body-centered cubic TeF6: theory against experiment

### Density
| source | value | notes |
|---|---|---|
| measured | 3.16 g/cm³ | cubic, 233 K, X-ray lattice constant |
| r2SCAN meta-GGA | 3 g/cm³ | calculated |